Simulation summary

## Ge3 La2 Ni4 Zn1 (space group P4̄m2, No. 115)
r2SCAN meta-GGA results
colour CIELAB (L*): 76
colour CIELAB (a*): 3
colour CIELAB (b*): 8
colour CIELAB (C*): 9

## Ba1 F5 Sb1 (space group Pbcm, No. 57)
r2SCAN shifted to the HSE06 gap results
refractive index at long wavelengths: 1.60
electronic permittivity: 2.55
refractive index at 589 nm: 1.62
birefringence at long wavelengths: 0.041
birefringence at 589 nm: 0.043
Abbe number: 47